DFT results

[r²SCAN] monoclinic BaCaSr₂Zn₂Bi₄ [No. 8], (001) plane strained biaxially by +3%: longest distance from Ca to its first shell of neighbours = 3.447 Å, strain normal to the (001) plane = -3.244 %
[r²SCAN] orthorhombic BaCaPb [No. 62], (100) plane strained biaxially by -1.5%: longest distance from Ca to its first shell of neighbours = 3.319 Å, strain normal to the (100) plane = 0.957 %
[HSE06] triclinic CaZrSiGeO₇ [No. 1], (001) plane strained biaxially by -1.6%: longest distance from Ca to its first shell of neighbours = 2.652 Å, strain normal to the (001) plane = 1.332 %
[HSE06] orthorhombic Ca₃ScNSb₂ [No. 71], uniaxially strained by +0.5% along [010]: longest distance from Ca to its first shell of neighbours = 2.575 Å, mean transverse strain = -0.075 %
[r²SCAN] orthorhombic Ca₂CuO₃ [No. 71]: longest distance from Ca to its first shell of neighbours = 2.497 Å
[r²SCAN] orthorhombic Ca₂Ni₆Cu₃Ag [No. 44], uniaxially strained by -0.75% along [001]: longest distance from Ca to its first shell of neighbours = 3.269 Å, mean transverse strain = 0.215 %
[r²SCAN+rVV10] monoclinic CaSnCl₄ [No. 12], (100) plane strained biaxially by +2.4%: longest distance from Ca to its first shell of neighbours = 2.779 Å, strain normal to the (100) plane = -3.017 %
[r²SCAN] Ca2CdPSb [Cmc21], +1% uniaxial strain along [100]: longest distance from Ca to its first shell of neighbours = 3.628 Å, mean transverse strain = -0.317 %
[r²SCAN] monoclinic CaV₂O₆ [No. 12], uniaxially strained by -0.5% along [010]: longest distance from Ca to its first shell of neighbours = 2.354 Å, mean transverse strain = 0.203 %
[HSE06] CaGe2O5 [P-1], +1% biaxial strain in the (010) plane: longest distance from Ca to its first shell of neighbours = 3.070 Å, strain normal to the (010) plane = -0.549 %
[r²SCAN] orthorhombic CaCuO₂ [No. 65], at a pressure of 16 GPa: longest distance from Ca to its first shell of neighbours = 2.427 Å, change in volume = -9.935 %
[r²SCAN] orthorhombic NaCa₂Ga₄ [No. 71], (100) plane strained biaxially by -1.5%: longest distance from Ca to its first shell of neighbours = 4.083 Å, strain normal to the (100) plane = 3.648 %
[r²SCAN] orthorhombic Ca₄RhGa₃ [No. 25]: longest distance from Ca to its first shell of neighbours = 3.323 Å
[r²SCAN] orthorhombic CaZn [No. 63]: longest distance from Ca to its first shell of neighbours = 3.294 Å
[r²SCAN] orthorhombic CaLaIrZn [No. 38], uniaxially strained by -1.5% along [001]: longest distance from Ca to its first shell of neighbours = 3.210 Å, mean transverse strain = 0.417 %
[HSE06] monoclinic Ca₅MgTe₅S [No. 8], (100) plane strained biaxially by -0.75%: longest distance from Ca to its first shell of neighbours = 3.308 Å, strain normal to the (100) plane = 0.532 %
[r²SCAN] triclinic CaMgMo₂N₆ [No. 1], (010) plane strained biaxially by -1%: longest distance from Ca to its first shell of neighbours = 2.657 Å, strain normal to the (010) plane = 0.858 %
[r²SCAN] monoclinic Ca₂La₂Pd₂CuAg [No. 8], at a pressure of 1 GPa: longest distance from Ca to its first shell of neighbours = 3.159 Å, change in volume = -1.836 %
[r²SCAN] orthorhombic perovskite CaVO₃, at a pressure of 4 GPa: longest distance from Ca to its first shell of neighbours = 2.601 Å, change in volume = -1.915 %
[r²SCAN] SrCaPd2Al4Si2 [C2], +1.2% biaxial strain in the (100) plane: longest distance from Ca to its first shell of neighbours = 3.617 Å, strain normal to the (100) plane = -1.095 %
[HSE06] monoclinic Ca₂GeS₄ [No. 11], uniaxially strained by -1.2% along [001]: longest distance from Ca to its first shell of neighbours = 2.972 Å, mean transverse strain = 0.330 %
[HSE06] Ca2ScAgS4 [P2/m], +1.2% uniaxial strain along [100]: longest distance from Ca to its first shell of neighbours = 2.936 Å, mean transverse strain = -0.322 %
[r²SCAN] monoclinic Ca₂N₂Br [No. 15], (010) plane strained biaxially by +0.5%: longest distance from Ca to its first shell of neighbours = 2.722 Å, strain normal to the (010) plane = -0.451 %
[r²SCAN] orthorhombic Ca₃Y [No. 65], at a pressure of 2 GPa: longest distance from Ca to its first shell of neighbours = 4.328 Å, change in volume = -8.115 %